Q: What does r2SCAN give for substitutional bismuth on the molybdenum site (BiMo) in wolframite-type nickel molybdate (1 of 8 replaced) (remark: not the ground state)?
A: The net spin moment of the cell is 15 μB and the largest spin moment on one atom is 1.635 μB.

Task: estimate the DD-RSH-CAM result for substitutional vanadium on the phosphorus site (site 1 of 5) in beryllium diphosphide (BeP2) [C2/c, #15] (1 of 16 replaced).
Answer: theoretical widest gap near the Fermi level 1.257 eV, theoretical gap between filled and empty levels 1.257 eV, net spin moment of the cell 4 μB and largest spin moment on one atom 2.746 μB

Q: What does PBEsol give for a (10-10)-oriented slab of Ag2Ga2MgSr (≈12 Å thick, Ag → Zn substitution at the outermost Ag sites) (remark: doubtful)?
A: The density of states within about 0.2 eV of the Fermi level is 0.358 states/eV per atom.

Task: estimate the PBEsol result for CoHfInNi(110) [F-43m, #216] (thickness t = 8.7 Å).
Answer: theoretical band gap 0.0 eV

Task: estimate the N12 result for substitutional sulfur on the boron site (SB) in CeCo4B4-type B4Rh4Y (1 of 16 replaced).
Answer: density of states within about 0.4 eV of the Fermi level 0.394 states/eV per atom

Task: estimate the revTPSS result for H6MnNaRb2(11-20) [P-3m1, #164] (thickness t = 11.9 Å) (remark: doubtful: the gap is so narrow that the bands may be crossed or inverted).
Answer: theoretical band gap 0.1 eV

Task: estimate the SOGGA result for the neutral iodine vacancy (VI) (site 2 of 2) in F2I2O6Sn [P21, #4] (44-atom cell, μ_i = μ_i(pure element)) (remark: doubtful: it includes the strain energy of another functional's geometry).
Answer: formation energy 3.9 eV

Task: estimate the r2SCAN result for the neutral carbon self-interstitial (C_i) in C2NNbTi2 [I4mm, #107] (simulation box of 30 atoms).
Answer: largest shift of a host atom 0.472 Å